Calculated properties

We ran r2SCAN with HSE06 band edges on H in an interstitial position (H(i)) in Al1 O6 Y3 (Cmc2_1) (growth conditions giving the lowest defect formation energy) and found that its ΔHf (EF = E_VBM + Eg/2) is 1.38 eV. We ran r2SCAN+rVV10 with HSE06 band edges on a Be vacancy (VBe) in Be1 Cd3 Se4 (P-43m) (growth conditions giving the lowest defect formation energy) and found that its ΔHf (EF = E_VBM + Eg/2) is 1.24 eV. When a Lu antisite on the Ta site (LuTa) in Lu1 O4 Ta1 (I4_1/a) (growth conditions giving the lowest defect formation energy) is calculated with r2SCAN with HSE06 band edges (remark: further charges may be stable), the ΔHf (EF = E_VBM + Eg/2) is -0.53 eV. When a Sn vacancy (VSn) in Au3 P7 Sn1 (P2_1/m) (growth conditions giving the lowest defect formation energy) is calculated with r2SCAN with HSE06 band edges (remark: further charges may be stable), the ΔHf (EF = E_VBM + Eg/2) is 2.78 eV.